DFT results

According to LDA+U, sodium ferrate(VI) (Na<sub>2</sub>FeO<sub>4</sub>) (Cmcm, orthorhombic) (spin polarisation off) (remark: doubtful: it includes the strain energy of another functional's geometry) has an energy relative to the ferromagnetically initialized state of 701.2 meV per Fe atom.
According to LAK, ScBiFe2O6 (R3) (no spin) (remark: doubtful: it includes the strain energy of another functional's geometry) has an energy relative to the ferromagnetically initialized state of 910.7 meV per Fe atom.
At the rSCAN level, roaldite (tetrairon mononitride) (spin polarisation off) (remark: doubtful: it includes the strain energy of another functional's geometry) shows an energy relative to the ferromagnetically initialized state of 904.3 meV per Fe atom.
At the PW91 level, RbFe2Bi2 (I4/mmm) (spins alternating (100) planes) (remark: doubtful: it includes the strain energy of another functional's geometry) shows an energy relative to the ferromagnetically initialized state of 203.5 meV per Fe atom.
At the SCAN level, cubic Laves phase Fe<sub>2</sub>Lu (spin polarisation off) (remark: doubtful: it includes the strain energy of another functional's geometry) shows an energy relative to the ferromagnetically initialized state of 510.3 meV per Fe atom.
According to AM05, FeCaSi<sub>2</sub>O<sub>6</sub> (C2/c, monoclinic) (spin polarisation off) (remark: doubtful: it includes the strain energy of another functional's geometry) has an energy relative to the ferromagnetically initialized state of 1029 meV per Fe atom.
According to LDA, the iron gallium antimonide Fe<sub>6</sub>GaSb (P-6m2, hexagonal) (spin polarisation off) (remark: doubtful: it includes the strain energy of another functional's geometry) has an energy relative to the ferromagnetically initialized state of 76.05 meV per Fe atom.
According to WC, the Th-Fe compound ThFe<sub>2</sub> (Fd-3m, cubic) (spin polarisation off) (remark: doubtful: it includes the strain energy of another functional's geometry) has an energy relative to the ferromagnetically initialized state of 108.8 meV per Fe atom.